Calculated properties

According to r2SCAN+U, AlWO4 (P-1) has a bulk modulus of 249 GPa.
At the r2SCAN+rVV10 level, BiTi2O6 (C2/c) shows a formation enthalpy of -2.62 eV per atom.
According to r2SCAN+rVV10, BiCuInSe4 (R-3m) has a density of 6.56 g/cm3, a formation energy with respect to competing phases of 13 meV atom⁻¹, an E_coh of 3.33 eV per atom and a density of states at the Fermi level of 0.19 per eV per atom.
At the DFT (r2SCAN) level, YCuS2 (Pnma) shows a bulk modulus of 77 GPa.
According to r2SCAN+rVV10, the (10-12) surface of Tl6SeS2 (P31m) has a γ_surf of 0.35 J/m2.
According to r2SCAN+D4, the (100) surface of LiCdBi (Pnma) has a work function φ of 3.76 eV.
According to DFT (r2SCAN), CuHf2O5 (P-1) has a density of 9.05 g/cm3 and an E_coh of 6.82 eV per atom.
According to DFT (r2SCAN), MgHfZn2 (Cmcm) has a V/N of 17.9 Å³/atom.
According to DFT (r2SCAN), the (112) facet of Mn2Be (I4/mcm) has a γ_surf of 2.20 J/m2.
According to diffusion Monte Carlo on cohesion (with LDA's fixed nodes, against r2SCAN), BeO (P4_2/mnm) has a ΔE_coh (DMC − DFT) of -0.20 eV per atom.
At the DFT (r2SCAN) level, CsNi3Ag5 (P3) (remark: the magnetic order is undecided) shows a net magnetization of 0.25 μB per atom.
According to DFT (r2SCAN), Be12Sb4O21 (Imm2) has a density of 4.54 g/cm3, a formation energy with respect to competing phases of 12 meV atom⁻¹ and an E_coh of 5.53 eV per atom.
At the DFT (r2SCAN) level, CaMo4Au2 (R3m) shows a net magnetization of 0.00 μB per atom.
At the r2SCAN+rVV10 level, HgCdZn2Te4 (I-42m) shows a G of 18 GPa and a Young modulus of 48 GPa.
At the r2SCAN+rVV10 level, CuZrNbO5 (P2_1/c) (treated as non-magnetic) shows a theoretical direct band gap of 0.62 eV.
According to hybrid DFT (HSE06), Cs2NiO3 (Cmcm) has a theoretical direct band gap of 1.97 eV, a density of 4.55 g/cm3 and a formation energy with respect to competing phases of 129 meV atom⁻¹.
According to r2SCAN+rVV10, BiRuF7 (P1) has a formation enthalpy of -2.23 eV per atom.
According to DFT (r2SCAN), SrPtS3 (Pnma) has a G of 36 GPa and a Young modulus of 93 GPa.
At the revTPSS level, Zr3Si (I-4) shows a V/N of 20.2 Å³/atom.
According to r2SCAN+U, Mo2O5 (Pnna) has a density of 3.30 g/cm3.
At the r2SCAN+rVV10 level, the (10-11) facet of C69N4 (R3) shows a γ_surf of 2.72 J/m2.
At the r2SCAN+U level, CuMgV2O6 (P2_1/c) (remark: the magnetic order is undecided) shows a largest atomic magnetic moment of 0.80 μB, a saturation magnetic polarisation Js of 0.11 T and an E(lowest non-FM order) − E(FM) of 1 meV per magnetic atom.
At the DFT (r2SCAN) level, WCo (P4/mmm) shows a density of 15.21 g/cm3, an E_coh of 6.22 eV per atom and a density of states at the Fermi level of 0.432 per eV per atom.
Experimentally, AuAl (distorted MnP (B31) type, P21/m) has a density of 11 g/cm³ (X-ray density, Guinier X-ray diffraction). According to DFT (r2SCAN), AuAl (I4_1/amd) has a density of 10.70 g/cm3, a formation energy with respect to competing phases of 30 meV atom⁻¹, an E_coh of 3.89 eV per atom and a density of states at the Fermi level of 0.22 per eV per atom.
At the DFT (r2SCAN) level, FeRuO4 (Cmmm) shows a net magnetization of 0.35 μB per atom.
At the DFT (r2SCAN) level, YRhSb (Pnma) shows a bulk modulus of 120 GPa.
According to DFT (r2SCAN), Pt2ThO4 (I41/a) has a G of 52 GPa and a Young modulus of 144 GPa.
According to DFT (r2SCAN), Cs3PdO2 (P4_2/mnm) has a V/N of 28.9 Å³/atom.
At the r2SCAN+rVV10 level, Sc2Si2N4Se (Pbca) shows a theoretical direct band gap of 1.55 eV.
According to r2SCAN+rVV10, CoAgAs (Pnma) has a V/N of 14.8 Å³/atom.
According to G₀W₀@HSE06 with spin-orbit coupling, TaSbAs (C2/m) (start: HSE06) has a G0W0 class margin of 0.72 eV.
According to DFT (r2SCAN), the (001) facet of Ge3N4 (Cmcm) has an ionisation energy of 6.22 eV.